Computed values

Compound	Symmetry	Case	Theory	Remark	Result	experimental value
ZrTaN3	Pnma	(100) surface, 8.6 Å film	EV93	-	E_vac − E_CBM 4.03 eV	-
Mg3Sc6O	R-3m	neutral point defect V_Sc (site 2 of 2), 40-atom cell, μ_i = μ_i(pure element)	DFT-HSE06	doubtful: it includes the strain energy of another functional's geometry	energy of formation 1.00 eV	-
YCuZnAl2	I4mm	neutral point defect Y_i, 25-atom cell, μ_i = μ_i(pure element)	TM	doubtful: it includes the strain energy of another functional's geometry	energy of formation 4.22 eV	-
Y2ZnAl	Fm-3m	neutral point defect V_Y, 32-atom cell, μ_i = μ_i(pure element)	DFT-r2SCAN	-	energy of formation 2.51 eV	-
HgZnSSe	P2221	(110) surface, 16.3 Å film	DFT-PBEsol	-	γ_surf 0.27 J/m^2	-
PbO	P6_3mc	point defect Sb_Pb (site 2 of 2), substitution level 1/16	DFT-HSE06	-	calculated widest DOS gap near the Fermi level E_F 1.916 eV; calculated electronic gap between occupied and empty levels 0.000 eV	undoped PbO (phase not stated): band gap = 2.8 eV
Y4CS3	I4/mmm	point defect I_S (site 1 of 2), substitution level 1/12	DFT-PBEsol	-	DOS within ~0.4 eV of E_F 0.315 states/eV per atom	-
Ba2NiCu	R3m	neutral point defect V_Cu, 28 atoms per supercell	DFT-r2SCAN	-	DOS within ~0.4 eV of E_F 0.804 states/eV per atom	-
PtTe (10-10) surface	P6_3/mmc	14.6 Å thick	DFT-r2SCAN	-	avg. NN distance r_NN 2.783 angstrom; film thickness measured between the outermost atomic centers 13.27 angstrom; minimum interatomic distance 2.764 angstrom	-
Sc8SnSb5	I-4	point defect Pb_Sb (site 1 of 2), substitution level 1/10	TM	doubtful: it includes the strain energy of another functional's geometry	energy of substitution 1.21 eV	-
BaPtGa3	I4mm	-	PET-MAD-S 1.6 (machine-learned potential)	without LO-TO splitting	maximum zone-center phonon frequency (no LO-TO splitting) 182 1/cm	-
LaMnRuP2	I-4m2	-	DFT (LDA)	-	DOS within ~0.2 eV of E_F 0.607 states/eV per atom	-
ScAg2Zn	P4mm	neutral point defect Ag_Sc, 32 atoms per supercell	DFT-PBEsol	-	DOS within ~0.4 eV of E_F 0.550 states/eV per atom	-
RhBiS2	R-3m	-	DFT-PBEsol	-	DOS within ~0.4 eV of E_F 0.256 states/eV per atom	-
NbPtSi (001) surface	Pnma	3.7 Å thick	DFT-HSE06	-	calculated electronic band gap 0.00 eV	-
Ba2AuS3	C2/m	point defect Bi_Au, substitution level 1/5	DFT-r2SCAN	-	DOS within ~0.4 eV of E_F 0.108 states/eV per atom	-
V4Rh4Co (001) surface	I4/mmm	7.3 Å thick	HISS	-	DOS within ~0.2 eV of E_F 0.668 states/eV per atom	-
Ga6Te4SeS	Cm	-	HSE06+D3(BJ)	-	calculated minimum direct band gap 1.682 eV; hole effective mass (harmonic mean over directions) 0.469 m₀	-
RuRh4 (001) surface	I4/m	5.7 Å thick	DFT-HSE06	-	DOS within ~0.2 eV of E_F 0.948 states/eV per atom	-
Na2PdZnO4	P2/m	-	PBEsol+DMFT	-	long-time d-shell moment in the paramagnet (maximum over sites) 0.035 μB; largest unscreened (instantaneous) d-shell local moment 1.101 μB	-
NiZn5	Amm2	-	DFT-r2SCAN	-	DOS within ~0.4 eV of E_F 0.302 states/eV per atom	-
Hf2GaC (11-20) surface	R-3m	8.1 Å thick	r2SCAN+SOC	doubtful: it includes the strain energy of another functional's geometry	γ_surf 2.53 J/m^2	-
ordered Ba0.5Sr0.5Ga2O4	Imm2	point defect Zn_Ga, substitution level 1/8	DFT-r2SCAN	-	length of lattice vector a 8.395 angstrom; unit-cell parameter b 9.312 angstrom; unit-cell edge length c 5.274 angstrom; avg. dopant–NN distance (4 neighbors) 1.916 angstrom; ΔV/V (per-atom volumes) 0.389 %	-
SnGeO3	R-3	-	DFT-r2SCAN	doubtful: differences from other cells or methods may come from unequal k-meshes, smearings or other settings	hole effective mass (harmonic mean over directions) 0.502 m₀	-